Computed values

formula; case; method; remark; net Mo loading per cycle at T = 100 °C [atoms/nm²]
thermal ALD of Mo on Mo(110) from MoOCl3, then (CH3)2NNH2; doses: 10 Pa for 2 s then 100 Pa for 10 s, with 5 s purges; a mean-field microkinetic model on rev-vdW-DF2 (worse than guessing on published processes); "this model missed its lab check; saturation is unsure, as dense layers rebuild the surface; no growth of Mo; that may be false, as this functional puts deposition too far uphill"; 0.00